Calculated properties

Crystal	Case	Theory	Remark	Activation barrier (from the adsorbed state) [eV]	Transition-state energy (relative to the separated reactants) [eV]	Reverse barrier [eV]	Overall barrier (largest rise from any state to a later one) [eV]
Si0.5Ge0.5(100)(2×1) with one H per dimer atom	etch step (*Ge)2(*SiH)GeH + H2O(g) → (*Ge)(*SiH)GeH(OH) + *GeH (H2O breaking the Ge-Ge back bond), 1.22 nm² cell	ωB97M-V//r2SCAN+rVV10	r2SCAN+rVV10 missed its lab check on barriers; one random arrangement of the alloy	1.86	1.61	0.89	1.86